Simulation summary

Bi on Si's site in beta-Si3N4 (P63/m) (charge 0, spin 1/2, about Cs symmetry) was studied in HSE06 (remark: this charge is never the stable one), where its net spin on all the Bi atoms equals 0.21 electrons, its net spin on all the N atoms equals 0.75 electrons and its net spin on all the Si atoms equals 0.04 electrons. The Te_Si-Bi_Si complex in Si (q = 0, S = 1/2, approximately C_3v symmetry) was studied in PBEsol on HSE06 geometries (remark: probably depends on the cell's size), where its net spin on all the Bi atoms equals 0.01 electrons, its net spin on all the Si atoms equals 0.96 electrons and its net spin on all the Te atoms equals 0.03 electrons. Within DD-PBE0 on HSE06 geometries, a Bi_Si center in sinoite (Si2N2O) (q = -2, S = 1/2, approximately C1 symmetry) (remark: this charge is never the stable one) is found to have a net spin on all the Bi atoms of 0.55 electrons, a net spin on all the N atoms of 0.31 electrons, a net spin on all the O atoms of 0.10 electrons and a net spin on all the Si atoms of 0.04 electrons.